Simulation summary

compound	symmetry	system	functional	remark	result	expt.
Ba2ZrNbO6	Fm-3m	Sb substituting for Nb, 1 in 4	DFT (LDA)	-	average DOS within approximately ±0.4 eV of the Fermi level 0.147 states/eV per atom	-
Sn3SiGe4	P3m1	neutral Sn-on-Si antisite, 32-atom cell	optB88-vdW	-	average DOS within approximately ±0.4 eV of the Fermi level 0.095 states/eV per atom	-
Ta₂NbVO₁₀	Pm, monoclinic	-	SCAN	-	calculated band gap 1.84 eV	-
HgS	P63mc	(10-10) surface, 10.8 Å film	DFT-HSE06	-	ionisation energy 5.53 eV	HgS (phase not stated): ionisation energy 5.9 eV (photoelectric threshold)
ordered Mg₀.₅Zn₀.₅Al₂O₄	F4̄3m, cubic	neutral oxygen vacancy (next to 3 Al and 1 Mg), 28-atom supercell, referenced to the pure elements	WC	doubtful: it includes the strain energy of another functional's geometry	formation energy 6.81 eV	-
Nb3CN2	R32	neutral Nb vacancy, 24-atom cell	DFT-PBE	doubtful: the average over energy may be far from the value at the Fermi level itself, and can even change the other way	average DOS within approximately ±0.4 eV of the Fermi level 0.393 states/eV per atom	-
GaAl₂P₃	Imm2, orthorhombic	(010) slab, 5.8 Å thick film	PW91	-	specific surface energy 0.98 J/m2	-
HfZr₄C₂N₃	Cm, monoclinic	-	DFT (LDA)	-	average DOS within approximately ±0.4 eV of the Fermi level 0.251 states/eV per atom	-
ordered AlAs₀.₇₅Sb₀.₂₅	R3m, rhombohedral	-	PET-MAD-S 1.6+D3(BJ) (machine-learned potential)	-	softest optical mode frequency at q = 0 (negative if unstable) 49.07 cm⁻¹	-
ordered Sn₀.₂₅Ge₀.₂₅Si₀.₅O₂	Immm, orthorhombic	-	WC	doubtful: it includes the strain energy of another functional's geometry	mixing energy relative to GeSiO₄ and SnSiO₄ in the Cmmm structure 19.82 meV per atom	-
TaNbCo4	F-43m	Hf substituting for Ta, 1 in 4	DFT-PBE	doubtful: the average over energy may be far from the value at the Fermi level itself, and can even change the other way	spin polarization near EF -8.48 %	-
Ga₂AsN	Cm, monoclinic	-	MACE-MPA-0+D3(BJ) (machine-learned potential)	-	heat of formation -0.23 eV atom⁻¹	-